[PBEsol] hexagonal SrHfCu₄Al₂ (P-6m2, no. 187): bulk resistivity at room temperature = 25.7 μΩ-cm
[PET-OMat-S (machine-learned potential)] hexagonal VCuSe₂ (P6₃mc, no. 186) (remark: without LO-TO splitting): highest-frequency Γ mode without LO–TO splitting = 340 cm-1
[HSE06] tetragonal ScAlN₂ (P4/mmm, no. 123): calculated minimum vertical band gap = 1.821 eV
[PBEsol] monoclinic Mg₃CdSSeTe₂ (Cm, no. 8): lowest zone-centre optic mode frequency (negative when imaginary) = 52.31 cm-1, mean electronic dielectric constant ε∞ = 5.724, n∞ (orientational average) = 2.393
[PBEsol] orthorhombic Hf₂N₂S (Immm, no. 71): a-axis length = 3.492 Å, cell length b = 4.123 Å, unit-cell edge length c = 11.37 Å, mass density = 8.459 g/cm³, average nearest-neighbour interatomic distance = 2.221 Å
[PBEsol+D3] beta-cristobalite SiO₂ (I-42d, no. 122), +3% uniaxial strain along [100]: calculated Eg = 5.70 eV [measured: unstrained SiO2 (quartz, P3121): band gap 9.0 eV (approximate)]
[r2SCAN+rVV10] RbK2InCl4 (P2/m): ΔHf = -1.94 eV/atom
[r2SCAN] VMnRu2 (P4/mmm): atomic volume = 13.4 Å^3/atom
[r2SCAN] orthorhombic CdHg₃ZnSe₅ (Imm2, no. 44) (remark: without LO-TO splitting): highest-frequency Γ mode without LO–TO splitting = 201 cm-1
[MACE-MPA-0 (machine-learned potential)] tetragonal SrNiSi (P4/nmm, no. 129): atomic volume = 22.8 Å^3/atom
[r2SCAN+D4] monoclinic AgInGa₄Te₂S₂Se₄ (P2, no. 3): ΔE_mix vs. P-42m AgInGa₄S₄Se₄ and P-42m AgInGa₄Te₄Se₄ = -1.552 meV atom⁻¹
[PBEsol] K2AlTlI6 (R3): atomic volume = 41.0 Å^3/atom
[SevenNet-0 (machine-learned potential)] trigonal PdAgNiSn₂ (P3m1, no. 156): lowest zone-centre optic mode frequency (negative when imaginary) = 42.87 cm-1
[r2SCAN] tetragonal CsIn₂ClBr₂ (I4/mmm, no. 139): atomic volume = 38.8 Å^3/atom
[PBEsol] orthorhombic Cs₂Pt₃Se₄ (Fmmm, no. 69): static k value = 10.6
[PET-OMAD-S (machine-learned potential)] trigonal La₂STeH₂ (P-3m1, no. 164): atomic volume = 19.6 Å^3/atom
[Stillinger-Weber (force field)] Zn5S4Te (P3m1), -3% uniaxial strain along [1-100]: energy relative to the unstrained structure = 7.426 meV atom⁻¹, longitudinal stress in uniaxial tension (+) or compression (−) = -3.480 GPa
[r2SCAN] tetragonal RbNaTe (P4/nmm, no. 129) (remark: doubtful): hole effective mass (harmonic mean over directions) = 1.090 m_0
[PBEsol] tetragonal HfSi₃C₄ (P-4m2, no. 115), on the lattice of TiSi3C4 (remark: without LO-TO splitting): highest-frequency Γ mode without LO–TO splitting = 892 cm-1
[r2SCAN] Cs2AuCdI (P4/nmm), at 2 GPa (remark: without LO-TO splitting): highest-frequency Γ mode without LO–TO splitting = 120 cm-1
[r2SCAN] tetragonal In₂Au₄AsBi (I4/mmm, no. 139) (remark: doubtful): density of electronic states g(E) within roughly 0.2 eV on either side of the Fermi level = 0.457 states/eV per atom
[PBEsol] rhombohedral Ga₇P₂AsSb₄ (R3m, no. 160): ΔHf = -0.17 eV/atom
[r2SCAN] tetragonal ZrCdAg₂ (I-4m2, no. 119): atomic volume = 19.0 Å^3/atom
[r2SCAN] ZrTiC2 (P-3m1), on the lattice of ZrTiN2: bulk resistivity at room temperature = 25.6 μΩ-cm